Relaxed structures from a DFT study of interstitial Cu at the Al core of the perfect 60° dislocation in AlAs (F-43m)

They can include metastable forms and reference structures, such as a clean host or a free molecule. Learned potentials proposed many of the starting structures, and made any amorphous part.

The defect in the dipole's cell (Al288As288Cu, charge -3), relaxed in r2SCAN:
577
Lattice="18.933 -19.7561 -0.9002 22.6942 19.7561 0.4501 0 0 16.0645" pbc="T T T"
As 24.787 -0.424 -0.24
Al 27.043 0.463 -0.243
As 23.03 -3.703 -0.007
Al 18.337 -2.874 -0.023
Al 25.347 -2.845 -0.001
Al 23.193 -6.162 0.126
As 16.094 -3.75 0.072
As 20.658 -16.867 0.206
Al 23.03 -16.034 0.205
As 23.197 -13.564 0.23
Al 25.559 -12.766 0.243
As 25.618 -10.276 0.217
Al 20.932 -9.453 0.215
As 20.881 -6.991 0.152
As 27.979 -6.918 0.19
Al 16.262 -6.196 0.221
As 30.394 -3.421 0.179
Al 16.103 -16.063 0.259
As 16.275 -13.604 0.326
Al 18.574 -12.753 0.263
As 18.626 -10.293 0.266
Al 27.964 -9.428 0.254
Al 30.322 -5.97 0.261
Al 14.053 -9.506 0.389
As 14.006 -7.074 0.398
Al 11.628 -3.016 0.427
Al 32.941 -2.687 0.42
As 11.124 -0.635 0.356
As 11.769 -10.327 0.516
Al 9.458 -6.382 0.628
As 40.499 -0.435 0.593
As 33.674 -0.32 0.561
Al 36.015 0.404 0.596
As 7.138 -7.061 0.738
As 9.453 -3.996 0.756
As 36.503 2.842 0.772
Al 5.167 -2.838 0.89
Al 34.455 7.007 0.9
Al 1.226 0.451 1.045
Al 32.116 3.9 0.956
As 32.141 6.316 1.012
As 5.752 -0.423 1.082
Al 8.19 0.34 1.084
As 8.854 2.76 1.134
Al 29.837 10.278 1.119
As 29.885 3.055 1.176
As 11.33 6.013 1.234
Al 27.565 7.105 1.226
As 13.672 9.457 1.244
As 27.526 9.529 1.232
Al 30.371 0.615 1.25
Al 11.359 3.466 1.252
As 25.315 6.188 1.315
Al 13.663 6.939 1.301
As 20.68 9.448 1.332
Al 16.021 10.282 1.307
Al 22.988 10.292 1.305
As 16.09 12.764 1.301
As 23.046 12.754 1.33
Al 18.448 13.575 1.343
Al 25.349 13.62 1.296
As 16.25 2.841 1.431
Al 25.459 3.73 1.374
As 18.41 6.15 1.372
Al 20.723 6.982 1.364
As 18.659 16.036 1.393
As 25.538 16.075 1.371
Al 21.03 16.89 1.405
As 14.418 -0.529 1.529
As 23.205 2.86 1.48
Al 18.564 3.682 1.461
Al 16.663 0.388 1.633
As 21.34 -0.44 1.733
Al 23.607 0.416 1.725
As 28.207 -0.356 1.801
As 19.519 -3.716 2.01
Al 21.804 -2.877 1.97
As 24.397 -6.981 2.149
As 26.616 -3.662 2.052
Al 14.919 -2.92 2.061
Al 28.948 -2.712 2.079
Al 19.533 -16.037 2.222
Al 22.041 -12.741 2.24
As 22.099 -10.274 2.225
Al 24.431 -9.453 2.217
As 17.418 -7.019 2.23
Al 19.701 -6.171 2.152
Al 26.727 -6.13 2.173
As 17.206 -16.902 2.256
As 19.713 -13.575 2.264
Al 15.162 -12.763 2.348
As 29.124 -10.322 2.278
Al 17.477 -9.471 2.279
As 31.491 -6.896 2.285
As 15.192 -10.318 2.383
Al 12.858 -6.278 2.422
Al 33.87 -6.123 2.403
As 12.741 -3.857 2.416
As 34.045 -3.649 2.433
Al 10.618 -9.555 2.545
Al 36.474 -2.861 2.506
As 10.599 -7.146 2.61
As 37.073 -0.448 2.61
Al 39.42 0.415 2.613
Al 32.549 0.618 2.597
Al 6.05 -6.215 2.769
Al 8.45 -3.106 2.802
Al 35.455 3.74 2.8
As 6.136 -3.778 2.874
As 33.178 3.001 2.922
As 35.568 6.18 2.888
As 2.31 -0.399 3.048
Al 31.005 7.079 3.043
As 9.02 -0.733 3.107
Al 4.683 0.448 3.085
As 5.239 2.88 3.112
Al 7.673 3.633 3.138
As 30.985 9.498 3.104
Al 28.783 3.864 3.17
As 7.784 6.125 3.157
As 28.714 6.295 3.201
Al 10.16 6.91 3.224
Al 12.513 10.339 3.239
As 12.664 2.73 3.291
As 14.883 6.128 3.329
Al 24.17 7.008 3.324
As 17.193 9.443 3.322
As 24.119 9.465 3.308
Al 19.523 10.272 3.338
Al 26.403 10.329 3.251
As 19.593 12.739 3.348
As 26.436 12.769 3.291
Al 21.92 13.587 3.344
Al 13.138 0.264 3.44
As 26.585 2.91 3.397
Al 14.993 3.641 3.402
As 21.882 6.162 3.381
Al 17.217 6.966 3.368
As 22.135 16.046 3.404
Al 24.468 16.929 3.39
As 19.761 2.858 3.497
Al 22.048 3.701 3.472
As 17.874 -0.444 3.692
Al 20.144 0.409 3.7
Al 27.027 0.493 3.713
As 24.791 -0.428 3.781
As 23.023 -3.706 4.012
Al 18.333 -2.877 3.996
Al 25.337 -2.854 4.014
Al 23.191 -6.167 4.142
As 16.09 -3.752 4.09
As 20.659 -16.866 4.223
Al 23.03 -16.034 4.222
As 23.198 -13.564 4.247
As 25.618 -10.277 4.234
Al 20.931 -9.456 4.232
As 20.879 -6.994 4.169
As 27.975 -6.918 4.202
Al 16.261 -6.198 4.238
As 30.361 -3.421 4.156
Al 16.104 -16.066 4.277
As 16.273 -13.606 4.343
Al 18.573 -12.755 4.279
Al 25.559 -12.768 4.259
As 18.625 -10.295 4.282
Al 27.964 -9.432 4.269
Al 30.316 -5.972 4.256
Al 14.055 -9.504 4.406
As 14.004 -7.073 4.414
Al 11.628 -3.019 4.443
Al 32.915 -2.746 4.433
As 11.125 -0.638 4.373
As 11.77 -10.322 4.533
Al 9.458 -6.386 4.643
As 33.592 -0.357 4.601
As 40.51 -0.437 4.61
Al 35.97 0.412 4.61
As 7.138 -7.066 4.753
As 9.453 -3.999 4.771
As 36.498 2.843 4.79
Al 5.167 -2.835 4.904
Al 34.465 7.014 4.917
Al 32.163 3.905 4.964
As 32.152 6.319 5.028
As 5.752 -0.421 5.097
Al 8.189 0.341 5.098
Al 1.234 0.451 5.063
Al 29.837 10.272 5.133
As 8.853 2.76 5.15
As 29.888 3.148 5.189
As 11.329 6.011 5.25
Al 27.577 7.07 5.222
As 27.532 9.503 5.236
Al 11.359 3.465 5.268
As 25.314 6.191 5.329
Al 13.664 6.933 5.319
As 13.676 9.448 5.261
As 20.677 9.45 5.348
Al 16.023 10.277 5.322
Al 22.983 10.298 5.319
As 16.095 12.758 5.313
As 23.043 12.759 5.345
Al 25.346 13.628 5.307
Al 25.46 3.739 5.399
As 18.407 6.151 5.39
Al 20.719 6.985 5.384
Al 18.452 13.571 5.36
As 18.666 16.032 5.408
As 25.536 16.081 5.385
Al 21.036 16.888 5.422
As 16.249 2.842 5.451
As 23.208 2.862 5.495
Al 18.562 3.684 5.484
As 14.418 -0.528 5.551
As 21.336 -0.442 5.748
As 28.27 -0.374 5.717
Al 16.663 0.389 5.66
Al 23.6 0.418 5.742
Al 30.279 0.888 5.909
As 19.519 -3.716 6.028
Al 21.803 -2.877 5.993
As 26.626 -3.651 6.067
Al 14.919 -2.919 6.079
Al 28.978 -2.754 6.105
Al 19.533 -16.036 6.239
As 22.102 -10.272 6.242
Al 24.433 -9.45 6.233
As 17.418 -7.018 6.246
As 24.402 -6.975 6.166
Al 19.7 -6.171 6.17
Al 26.734 -6.126 6.19
As 17.206 -16.901 6.274
As 19.714 -13.574 6.28
Al 22.042 -12.74 6.256
As 29.123 -10.324 6.293
Al 17.478 -9.47 6.296
As 31.487 -6.898 6.286
Al 15.166 -12.76 6.366
As 15.194 -10.316 6.4
Al 12.859 -6.277 6.44
Al 33.871 -6.139 6.414
As 12.742 -3.856 6.434
As 34.051 -3.669 6.441
Al 36.477 -2.865 6.517
Al 10.62 -9.552 6.564
As 10.6 -7.144 6.627
As 37.065 -0.447 6.606
Al 39.419 0.417 6.618
Al 32.667 0.64 6.68
Al 6.05 -6.212 6.781
Al 8.451 -3.105 6.816
Al 35.476 3.751 6.826
As 6.136 -3.775 6.888
As 35.571 6.188 6.908
As 33.191 3.029 6.959
As 9.02 -0.731 7.122
As 2.311 -0.401 7.067
Al 4.685 0.447 7.103
As 5.239 2.879 7.129
Al 31.014 7.081 7.065
As 30.988 9.5 7.12
Al 7.673 3.632 7.155
Al 28.787 3.888 7.248
As 7.784 6.124 7.174
As 28.717 6.312 7.223
Al 10.159 6.909 7.239
Al 12.511 10.337 7.248
Al 26.402 10.337 7.245
As 12.663 2.732 7.309
As 14.883 6.129 7.349
Al 24.168 7.02 7.336
As 17.193 9.444 7.341
As 24.118 9.474 7.318
As 26.435 12.775 7.296
As 26.6 2.898 7.401
Al 14.993 3.643 7.422
As 21.884 6.163 7.395
Al 17.217 6.968 7.387
Al 19.524 10.273 7.357
As 19.594 12.739 7.367
Al 21.922 13.586 7.363
As 22.136 16.045 7.423
Al 24.469 16.927 7.408
Al 13.136 0.266 7.457
As 19.769 2.86 7.515
Al 22.056 3.701 7.494
As 17.892 -0.438 7.715
Al 20.169 0.413 7.731
Al 27.044 0.467 7.66
As 24.805 -0.431 7.773
As 23.033 -3.701 8.029
Al 18.338 -2.873 8.016
Al 25.353 -2.855 8.042
As 16.095 -3.749 8.107
As 20.657 -16.867 8.24
Al 23.029 -16.034 8.239
Al 20.932 -9.453 8.248
As 20.882 -6.991 8.185
As 27.976 -6.92 8.22
Al 23.193 -6.163 8.16
As 30.386 -3.449 8.167
Al 16.105 -16.066 8.298
As 23.197 -13.564 8.264
Al 18.575 -12.754 8.297
Al 25.558 -12.768 8.276
As 18.626 -10.293 8.298
As 25.617 -10.277 8.251
Al 27.963 -9.432 8.285
Al 16.263 -6.195 8.256
Al 30.323 -5.99 8.268
As 16.275 -13.606 8.36
Al 14.055 -9.504 8.424
As 14.007 -7.072 8.432
Al 32.934 -2.774 8.446
As 11.123 -0.634 8.39
Al 11.629 -3.014 8.46
As 11.77 -10.324 8.551
As 33.657 -0.405 8.631
As 40.498 -0.435 8.623
Al 36.008 0.401 8.63
Al 9.461 -6.38 8.66
As 7.139 -7.055 8.766
As 9.454 -3.993 8.787
As 36.5 2.84 8.815
Al 5.168 -2.837 8.92
Al 34.458 7.011 8.939
Al 32.127 3.889 9.01
As 5.755 -0.423 9.114
Al 8.191 0.34 9.115
Al 1.227 0.45 9.077
As 32.146 6.31 9.05
Al 29.839 10.285 9.146
As 8.854 2.76 9.166
Al 27.561 7.126 9.221
As 27.525 9.546 9.239
As 29.87 3.108 9.253
Al 11.359 3.467 9.285
As 11.329 6.013 9.267
As 25.317 6.203 9.331
Al 13.663 6.939 9.336
As 13.672 9.457 9.279
Al 16.022 10.279 9.34
Al 22.989 10.294 9.339
As 16.091 12.76 9.334
Al 25.35 13.62 9.324
Al 25.475 3.752 9.409
As 18.411 6.153 9.407
Al 20.724 6.985 9.4
As 20.681 9.45 9.365
As 23.046 12.755 9.363
Al 18.449 13.572 9.376
As 18.662 16.034 9.426
As 25.539 16.075 9.402
Al 21.033 16.889 9.439
As 16.252 2.844 9.467
As 23.228 2.862 9.507
Al 18.566 3.686 9.5
As 14.419 -0.525 9.565
As 28.227 -0.493 9.6
Al 16.664 0.392 9.674
As 21.399 -0.422 9.771
Al 23.691 0.425 9.796
As 19.534 -3.705 10.045
Al 21.821 -2.862 10.014
As 26.62 -3.674 10.095
Al 14.921 -2.914 10.095
Al 28.973 -2.789 10.094
As 24.397 -6.98 10.183
Al 19.708 -6.162 10.187
Al 26.727 -6.136 10.213
Al 30.111 0.867 10.245
As 17.206 -16.903 10.293
Al 19.532 -16.037 10.257
As 19.713 -13.575 10.298
Al 22.041 -12.74 10.274
As 22.099 -10.273 10.259
As 29.123 -10.32 10.311
Al 17.48 -9.466 10.312
Al 24.43 -9.452 10.251
As 17.425 -7.013 10.263
As 31.482 -6.885 10.314
Al 15.164 -12.762 10.382
As 15.196 -10.316 10.417
Al 33.868 -6.134 10.438
Al 12.864 -6.27 10.456
As 12.744 -3.85 10.45
As 34.047 -3.666 10.475
Al 36.474 -2.865 10.538
Al 10.628 -9.539 10.58
As 10.605 -7.132 10.643
As 37.066 -0.45 10.641
Al 39.416 0.415 10.641
Al 32.602 0.605 10.633
Al 6.051 -6.213 10.799
Al 8.45 -3.104 10.834
Al 35.454 3.742 10.848
As 6.136 -3.776 10.906
As 35.57 6.182 10.925
As 33.173 3.002 10.98
As 9.019 -0.731 11.14
As 2.311 -0.403 11.079
Al 4.684 0.446 11.117
As 5.24 2.879 11.144
Al 31.014 7.113 11.076
As 30.996 9.527 11.133
Al 7.673 3.633 11.171
Al 28.773 4.02 11.229
As 7.784 6.125 11.19
As 28.7 6.423 11.221
As 12.664 2.733 11.324
Al 10.159 6.912 11.256
As 24.124 9.463 11.339
Al 12.509 10.346 11.269
Al 26.406 10.331 11.274
As 26.437 12.771 11.318
As 26.627 2.939 11.391
Al 14.993 3.645 11.436
As 14.883 6.131 11.364
As 21.891 6.162 11.41
Al 17.217 6.969 11.402
Al 24.182 7.006 11.356
As 17.193 9.446 11.358
Al 19.525 10.273 11.373
As 19.594 12.739 11.382
Al 21.922 13.585 11.379
As 22.135 16.044 11.438
Al 24.47 16.924 11.423
Al 13.136 0.267 11.473
As 19.776 2.862 11.527
Al 22.067 3.701 11.501
Al 27.358 0.56 11.629
As 17.894 -0.437 11.722
Al 20.173 0.412 11.73
As 24.997 -0.34 11.809
As 23.065 -3.669 12.046
Al 18.34 -2.87 12.028
As 16.097 -3.746 12.122
Al 25.387 -2.795 12.067
As 20.893 -6.978 12.201
As 27.977 -6.916 12.24
Al 23.206 -6.138 12.176
As 30.364 -3.402 12.204
As 20.661 -16.868 12.255
Al 16.098 -16.067 12.314
Al 23.031 -16.034 12.254
As 23.199 -13.564 12.28
Al 18.574 -12.751 12.313
Al 25.56 -12.766 12.292
As 18.63 -10.289 12.315
As 25.619 -10.275 12.267
Al 20.936 -9.444 12.265
Al 27.965 -9.428 12.304
Al 16.267 -6.191 12.271
Al 30.315 -5.957 12.296
As 16.273 -13.606 12.377
Al 14.062 -9.497 12.44
As 14.011 -7.066 12.447
As 11.123 -0.633 12.406
Al 11.628 -3.014 12.477
Al 32.921 -2.726 12.467
As 11.779 -10.31 12.567
As 40.509 -0.438 12.637
Al 9.46 -6.38 12.677
As 33.598 -0.349 12.664
Al 35.966 0.398 12.653
As 7.139 -7.057 12.786
As 9.454 -3.994 12.804
Al 30.083 0.978 12.829
As 36.495 2.833 12.829
Al 5.167 -2.837 12.937
Al 32.138 3.938 13.014
Al 34.469 7.028 12.953
As 5.751 -0.422 13.13
Al 8.188 0.341 13.132
Al 1.233 0.449 13.091
As 32.157 6.352 13.059
As 8.853 2.76 13.183
Al 29.838 10.282 13.166
As 29.839 3.343 13.261
Al 11.358 3.467 13.3
As 11.329 6.014 13.282
Al 27.566 7.11 13.268
As 13.672 9.458 13.295
As 27.526 9.535 13.275
Al 25.35 13.62 13.342
Al 25.491 3.718 13.415
As 18.412 6.153 13.421
As 25.324 6.179 13.359
Al 13.662 6.941 13.351
Al 20.726 6.983 13.414
As 20.681 9.449 13.38
Al 16.021 10.281 13.358
Al 22.99 10.292 13.354
As 16.09 12.762 13.354
As 23.046 12.754 13.379
Al 18.449 13.572 13.393
As 18.663 16.032 13.443
As 25.537 16.075 13.419
As 16.252 2.844 13.48
As 23.227 2.862 13.52
Al 18.567 3.685 13.51
Al 21.034 16.888 13.455
As 14.42 -0.526 13.579
Al 16.667 0.391 13.684
Al 23.675 0.418 13.737
As 21.387 -0.427 13.766
As 28.157 -0.409 13.855
Al 21.816 -2.866 14.018
As 19.529 -3.708 14.057
As 26.655 -3.644 14.114
Al 14.921 -2.916 14.11
As 24.406 -6.97 14.198
Al 19.705 -6.165 14.201
Al 26.736 -6.114 14.229
Al 29.017 -2.712 14.19
As 17.21 -16.902 14.305
Al 19.534 -16.035 14.27
As 19.715 -13.573 14.312
Al 22.043 -12.737 14.288
As 22.103 -10.269 14.273
As 29.124 -10.32 14.327
Al 17.477 -9.47 14.328
Al 24.434 -9.444 14.265
As 17.423 -7.017 14.278
As 31.481 -6.879 14.33
Al 15.154 -12.769 14.398
As 15.193 -10.322 14.432
Al 12.861 -6.274 14.472
Al 33.865 -6.12 14.454
As 12.743 -3.853 14.466
As 34.041 -3.65 14.486
Al 10.621 -9.547 14.596
Al 36.47 -2.857 14.551
As 37.083 -0.448 14.64
Al 39.424 0.416 14.648
As 10.602 -7.139 14.659
Al 32.438 0.629 14.675
Al 6.05 -6.213 14.817
Al 8.449 -3.105 14.85
As 6.136 -3.777 14.922
Al 35.431 3.718 14.855
As 35.56 6.165 14.938
Cu 30.205 0.014 14.982
As 33.14 2.993 14.98
As 2.308 -0.402 15.099
Al 4.682 0.446 15.135
Al 31.002 7.092 15.095
As 9.019 -0.731 15.156
As 5.24 2.878 15.161
Al 7.673 3.633 15.187
As 7.785 6.125 15.206
As 30.988 9.51 15.153
As 12.664 2.732 15.339
Al 28.766 3.938 15.322
As 28.696 6.357 15.272
Al 10.16 6.912 15.272
Al 26.404 10.332 15.297
Al 12.508 10.351 15.284
As 26.436 12.772 15.338
As 26.6 2.891 15.449
As 14.883 6.13 15.379
As 21.889 6.16 15.426
Al 17.218 6.968 15.416
Al 24.179 7.004 15.369
As 17.193 9.445 15.373
As 24.122 9.462 15.355
Al 19.525 10.273 15.388
As 19.594 12.739 15.399
Al 21.922 13.585 15.395
Al 24.469 16.925 15.44
Al 13.136 0.266 15.486
As 19.771 2.859 15.54
Al 14.993 3.643 15.45
Al 22.06 3.698 15.512
As 22.135 16.044 15.456
As 17.892 -0.44 15.734
Al 20.171 0.411 15.735
